At the LAK with a full core hole on r²SCAN geometries level, an O atom (of a hydroxyl; neighbours Ga at 1.85 Å (which has 4 O), Zn at 2.00 Å (4 O), Zn at 2.32 Å (5 O); H at 1.002 Å; 1.0 Å from the defect) at interstitial H (charge +1; as a hydroxyl; nearest metals Zn at 2.2 Å, Ga at 2.5 Å, Zn at 2.5 Å, Zn at 2.9 Å and Ga at 3.0 Å) in amorphous gallium-zinc oxide (1:2 Ga:Zn) (broadening of 1 eV, energy axis shifted so the ZnO peak matches experiment) (remark: not checked against measurements; a learned potential made the glass) shows an O K-edge σ_abs at peak 1 of 2 of 1.46 Mb and an O K-edge XAS peak cross-section (peak 2 of 2) of 0.47 Mb.
At the r²SCAN with a full core hole level, an O atom (of a hydroxyl; neighbours Ga at 1.94 Å (which has 4 O), Zn at 2.11 Å (4 O), In at 2.24 Å (6 O); H at 0.974 Å; 0.97 Å from the defect) at interstitial H (charge +1; as a hydroxyl; nearest metals Ga at 2.3 Å, Zn at 2.6 Å, In at 2.6 Å, Zn at 3.1 Å and Zn at 3.4 Å) in low-density a-InGaZnO₄ (ρ = 5.24 g/cm³) (broadening of 1 eV, energy axis shifted so the ZnO peak matches experiment) (remark: not checked against measurements; a learned potential made the glass) shows an O K-edge σ_abs at peak 1 of 2 of 2.08 Mb and an O K-edge XAS peak cross-section (peak 2 of 2) of 0.67 Mb.
At the r²SCAN with a full core hole level, an O atom (neighbours Ga at 1.84 Å (which has 4 O), Ga at 1.87 Å (4 O), In at 2.17 Å (5 O); 2.86 Å from the defect) at an O vacancy (charge +2; the missing O was bonded to 2 Ga and 1 Zn; nearest metals Zn at 2.2 Å, In at 2.5 Å, Ga at 2.7 Å, Ga at 3.0 Å and Zn at 3.2 Å) in a-In–Ga–Zn–O with cation ratio In:Ga:Zn = 2:3:1 (broadening of 1 eV, energy axis shifted so the ZnO peak matches experiment) (remark: not checked against measurements; a learned potential made the glass) shows an O K-edge σ_abs at peak 1 of 2 of 1.32 Mb and an O K-edge XAS peak cross-section (peak 2 of 2) of 0.41 Mb.
At the r²SCAN with half a core hole level, an O atom (neighbours Ga at 1.79 Å (which has 4 O), Ga at 1.83 Å (4 O), Zn at 1.96 Å (4 O)) in amorphous gallium-zinc oxide (2:1 Ga:Zn) (pristine structure from quench run 4, 1 eV line broadening, absolute energy scale set by the measured peak of ZnO) (remark: not checked against measurements; a learned potential made the glass) shows an O K-edge σ_abs at peak 1 of 2 of 1.47 Mb and an O K-edge XAS peak cross-section (peak 2 of 2) of 0.72 Mb.